Calculated properties

In4Te2SeS [Fmm2], at 2 GPa by PET-OMAD-S (machine-learned potential) -> average volume per atom 26.4 Å³ per atom